Simulation summary

Within LAK, SrHF (strontium hydride fluoride) (space group F-43m) ((001) in-plane biaxial strain of +1.5%, no out-of-plane cell relaxation) is found to have an energy relative to the unstrained cell of 2.470 meV/atom and a mean in-plane stress, positive in tension of 1.920 GPa.
PbBiFeTiO6 (space group Imm2) (-1.5% biaxial strain in the (100) plane, other dimensions held) was studied in MACE-MPA-0 (machine-learned potential), where its energy relative to the unstrained cell equals 3.875 meV/atom and its mean in-plane stress, positive in tension equals -2.958 GPa.
ScTaO4 (scandium tantalate) (space group I-4m2) (uniaxial strain ∥ [100]: +1.5%) was studied in PET-OMat-S (machine-learned potential), where its energy relative to the unstrained cell equals 2.647 meV/atom and its uniaxial stress, positive in tension equals 4.242 GPa.
Within PET-OMat-S (machine-learned potential), Cu2NiRu (space group Cm) (-2% biaxial strain parallel to (100)) is found to have an energy relative to the unstrained cell of 11.64 meV/atom and a mean in-plane stress, positive in tension of -7.958 GPa.
wurtzite beryllium oxide (space group P63mc) (uniaxial strain ∥ [11-20]: +1%) was studied in Tersoff (force field), where its energy relative to the unstrained cell equals 1.010 meV/atom and its uniaxial stress, positive in tension equals 4.367 GPa.
Within GGA-PBE, YLuO3 (space group P3m1) (uniaxial [11-20] strain of +1%, laterally clamped) is found to have an energy relative to the unstrained cell of 1.045 meV/atom and a uniaxial stress, positive in tension of 2.442 GPa.
An ultrathin sheet of PtSe2 (platinum diselenide) (biaxial in-plane strain ε = +1.5%) was studied in GGA-PBEsol, where its energy relative to the unstrained cell equals 4.684 meV/atom and its mean in-plane stress, positive in tension equals 1.364 N/m.
Within SevenNet-0 (machine-learned potential), open-framework silicon (Si24) (+3% biaxial strain parallel to (100)) is found to have an energy relative to the unstrained cell of 14.97 meV/atom and a mean in-plane stress, positive in tension of 3.517 GPa.